* AlH(CH3)2 adsorbed on Al-terminated Al3Ti(110) precovered with 3.6 CH3CH(CH3)O per nm², 1.4 nm² cell: optB88-vdW//rev-vdW-DF2 (remark: the same calculation in rev-vdW-DF2 missed its lab check on clean surfaces; the layer rearranges into a higher form than its reference, and a lower one may exist; an adsorbed state may be short-lived) adsorption energy (negative values indicate binding) -0.95 eV
* gallium-doped cubic-phase ZnS (F-43m) (Ga on 3.12% of Zn sites, 8.0×10²⁰ Ga atoms per cm³), without spin-orbit coupling, periodic arrangement of neutral dopant atoms, undoped bulk r2SCAN cell dimensions: LAK on r2SCAN geometries (remark: not checked against measurements; the conduction band edge is ill-defined) doping-induced shift of the lowest majority-spin CBM sublevel -0.719 eV, spectral weight (lowest level of the split CB edge, majority spin) 31 %, majority-spin energy shift due to doping of the second-lowest-lying level of the split conduction band bottom 0.192 eV, majority-spin spectral weight of the second-lowest split conduction-band-edge level 67 %
* amorphous InGaZnO_x (In/Ga/Zn molar ratio 2/1/3), O atom (bonded to 2 In and 2 Zn; 3.13 Å from the defect) at an O vacancy (charge 0; the missing O was bonded to 1 Ga and 3 Zn; nearest metals Ga at 1.6 Å, Zn at 1.7 Å, Zn at 1.9 Å, Zn at 2.4 Å and Zn at 3.4 Å): r²SCAN (remark: not checked against measurements; a learned potential made the glass; with the core hole its sign may differ) O 1s BE shift (initial state only) vs. mean O BE of the defect-free film -0.25 eV, initial-state chemical shift of the O 1s XPS binding energy from the same atom's defect-free value 0.00 eV
* single P atom on free-standing 1L h-BN with a single B vacancy rimmed by 3 substitutional O atoms, permeation TS: r2SCAN+rVV10 (remark: bonds of the sheet break open) sheet deformation energy 6.24 eV, net spin magnetisation 1 μB
* amorphous In-Ga oxide (In:Ga = 1:5), Ga atom (bonded to 5 O; to 4 O without the defect; 2.75 Å from the defect) at interstitial H (charge -1; as a hydroxyl; nearest metals Ga at 2.6 Å, Ga at 2.7 Å, Ga at 2.8 Å, Ga at 2.9 Å and Ga at 3.0 Å): HSE06 on r2SCAN geometries (remark: such values missed their lab check; a learned potential made the glass; metals trap two of the electrons, and in HSE06 such forms are almost never as stable as charge +1; includes a lasting rearrangement of the glass) C_Q (e²qQ/h) of ⁷¹Ga -22.2 MHz
* uncoated hexagonal La₂O₃ (0001), ordered monolayer of the carboxylic acid C11H5F17O2 (R-COOH → RCOO* + H*, R = 1H,1H,2H,2H-perfluorodecyl, H* on a surface anion), coverage 2.99 molecules nm⁻², 2 per surface cell: rev-vdW-DF2 (remark: includes a rearrangement of the surface) number of tail bonds in the gauche conformation 1 per cell, average number of bonds to the surface 4 per molecule, average adsorbate–substrate bond length d(O–La) 2.82 angstrom
* alpha-GaN, pair made of cadmium replacing gallium and cadmium replacing gallium, M_tot = 1 μ_B at q = -1, M_tot = 0 μ_B at q = -2: DD-r2SCAN (remark: the pair isn't bound at some charges; such barriers missed their lab check, and real ones can be far lower) classical electron capture barrier at charge -1 from the configuration coordinate diagram 1.17 eV, activation barrier for capture of an electron at charge -1, Marcus model 1.63 eV, nonradiative hole capture barrier in the Marcus approximation, charge state -2 before capture 0.78 eV
* reaction Ir(C2H4)2(acac)* → Ir(CH3C(O)CC(CH3)O)(C2H4)2* + H* on Ir(211) precovered with 2.2 Si per nm², 1.82 nm² cell, acac: acetylacetonate: optB88-vdW//rev-vdW-DF2 (remark: the same calculation in rev-vdW-DF2 missed its lab check on clean surfaces' barriers; an adsorbed state may be short-lived) forward barrier Ea,fwd, referenced to the adsorbed reactant 0.79 eV
* 4H-CSi, pair made of hydrogen in an interstitial position and phosphorus replacing carbon, h configuration on the C sublattice, M(q = +2) = 0 μ_B, M(q = +1) = 1 μ_B, with the q = +2 state metastable: r²SCAN (remark: one charge is never the lowest (negative U); the pair isn't bound at some charges) ΔQ in the one-dimensional configuration coordinate diagram (+2/+1) 2.11 amu^½ Å, largest atom displacement on changing charge state, +2/+1 1.34 angstrom
* β-Ga₂O₃ (C2/m), pair made of a gallium vacancy and beryllium replacing gallium, charge -1, spin 1/2, on the Ga site with 4 O at a mean 1.84 Å and the Ga site with 6 O at a mean 2.00 Å, about C1 symmetry, nucleus: Be with 3 O at 1.54 to 1.61 Å, part of the defect, 4.51 Å from the atom with the most spin: r2SCAN on HSE06 geometries (remark: this charge is never the stable one; the ground state is unsure) A_iso(⁹Be) 0.02 MHz, axial hyperfine constant (A∥ − a_iso)/2 of the ⁹Be nucleus -0.18 MHz, ⁹Be nuclear quadrupolar coupling constant CQ 1.94 MHz, integrated spin magnetization in the atom's Voronoi volume 0.000 electrons
* sinoite (N₂OSi₂), aluminum in an interstitial position, in the energetically most favorable arrangement on its migration route: HSE06 (remark: not checked against measurements) P_min (q = +3, EF at VBM), lowest principal value of the elastic dipole tensor Pij (P > 0 for expansion) -23.6 eV, intermediate principal component of the defect elastic dipole in charge state +3, Fermi energy at the valence-band maximum, positive for a defect that expands the host -21.1 eV, maximum eigenvalue of the elastic dipole tensor Pij for q = +3 and EF = E_VBM (positive = expansive) -18.9 eV
* monoclinic HfO2 (P21/c), Nb on Hf's site next to Si on Hf's site, net spin 1 μB at charge +2 and 0 μB at charge +1: r2SCAN + one-dimensional multiphonon theory with HSE06 coupling (remark: the same atoms are lower as another defect; one charge would lose its carrier to a band; the host also self-traps holes; from an extrapolated curve; such values missed their lab check badly, and real capture can be far faster) hole capture cross-section σp at 300 K via direct multiphonon emission, defect charge q = +1 before capture 7.9e-23 cm²